{"compound": "Pca2_1 HfO2 (100) slab in vacuum (6 cation layers)", "system": "polar axis c, 1×2 cell, bare, doped with 1 Al for Hf and 1 interstitial H per 51 Å² cell, dopants in the outermost cation layer", "method": "one-shot HSE06 on r²SCAN+rVV10 orbitals and geometries", "remark": "the same calculation in r2SCAN+rVV10 missed its lab check; the doped film is only metastable; the doped film is only metastable with the dopants in the middle", "E_seg (referenced to the film center, negative if favorable) [eV per Al]": -1.704}
{"compound": "a free-standing (100) film of 6 cation layers cut from polar orthorhombic (Pca21) ZrO2", "system": "polar axis c, 1×2 cell, bare, doped with 2 Al for Zr and 1 O vacancy per 51 Å² cell, dopants in the second cation layer", "method": "one-shot HSE06 on r²SCAN+rVV10 orbitals and geometries", "remark": "the same calculation in r2SCAN+rVV10 missed its lab check; the doped film is only metastable; includes the doped film's leaving its phase with the dopants in the middle", "E_seg (referenced to the film center, negative if favorable) [eV per Al]": 0.205}